We ran MACE-MPA-0 (machine-learned potential) on the point defect Al(Zn) in tetragonal Ge4 Ni3 Y2 Zn1 (P-4m2) (site fraction 1/4) and found that its ΔE_sub is -0.31 eV. We ran HSE06 on the point defect Ir(Co) in hexagonal MnCoGe (P63/mmc) (site fraction 1/12) (remark: doubtful: it includes the strain energy of another functional's geometry) and found that its ΔE_sub is -0.82 eV. When Hg substituting for In (site 1 of 3) in Sc2In3GaN6 (P3m1) (1 in 9) is calculated with LDA (remark: doubtful: it includes the strain energy of another functional's geometry), the ΔE_sub is 3.09 eV. We ran r2SCAN on the point defect In(Tl) in rhombohedral Li5 Tl2 (R-3m) (site fraction 1/8) and found that its ΔE_sub is -0.19 eV. We ran r²SCAN+SOC on the point defect Cu(Au) in hexagonal Au1 C2 Si1 Ta4 (P-6m2) (site fraction 1/4) and found that its ΔE_sub is 0.85 eV. We ran r²SCAN+D3(BJ)-ATM on the point defect Ti(Hg) in stannite-type Cu2HgGeS4 (site fraction 1/5) and found that its ΔE_sub is -1.62 eV. When the point defect Ag(Pt) (site 2 of 2) in tetragonal Fe1 Ga2 Mn1 Pt2 Ti2 (P-4m2) (site fraction 1/8) is calculated with PBEsol, the ΔE_sub is 2.36 eV. When S substituting for O (next to 2 Sb) in Ba3AlSb2O9 (P-3m1) (1 in 18) is calculated with MACE-MPA-0 (machine-learned potential), the ΔE_sub is 3.89 eV.